Computed values

crystal & space group & system & method & result \\
\hline
TiHfSe$_{4}$ & P$\bar{4}$m2 & - & DFT-PBE & average volume per atom 22.8 Å³/atom \\
MnFePt6 & P4/mmm & - & PET-OMat-S (machine-learned potential) & incompressibility 194 GPa \\
SiGe & R3m & +0.8% equibiaxial strain in (0001) & PBE0 & calculated smallest direct gap 1.653 eV \\
W$_{3}$TaTi$_{4}$C$_{4}$ & Cm & +1% equibiaxial strain in (001) & DFT-PBEsol & density of states within about 0.4 eV of the Fermi energy 0.663 states/eV per atom; E(ε) − E(0) 2.506 meV atom⁻¹; average in-plane stress (tensile positive) 3.162 GPa \\
LaBi2 & Cmce & +2% biaxial strain in the (010) plane & PET-OMat-S (machine-learned potential) & average volume per atom 34.6 Å³/atom \\
Al$_{2}$Ga$_{2}$SbPAs$_{2}$ & Aem2 & - & DFT-HSE06 & calculated smallest direct gap 1.561 eV \\
TaW3Mo2N6 & P3m1 & +1.6% biaxial strain in the (0001) plane & DFT-PBEsol & average volume per atom 10.4 Å³/atom \\
NbSbI & P3m1 & - & MS2 & density of states within about 0.2 eV of the Fermi energy 0.833 states/eV per atom; average Fermi velocity 3.544 10⁵ m/s \\
In2SeS & - & sheet & DFT-HSE06 & calculated smallest direct gap 2.465 eV \\
Mo$_{2}$WNi & Cmm2 & +1.6% strain applied along the [100] axis & DFT-PBE & density of states within about 0.2 eV of the Fermi energy 0.794 states/eV per atom; average Fermi velocity 4.575 10⁵ m/s; E(ε) − E(0) 2.246 meV atom⁻¹; axial stress under uniaxial loading (tensile positive) 3.014 GPa \\
RuPd2NiSi4 & Pm & - & DFT-r2SCAN & calculated bandgap energy 0.00 eV \\
PbInLa & I4$_{1}$md & - & DFT-PBE & average volume per atom 32.6 Å³/atom \\